Simulation summary

At the r2SCAN meta-GGA level, ordered Sn0.125Ge0.875Te in R3m shows an electronic dielectric constant of 36.44.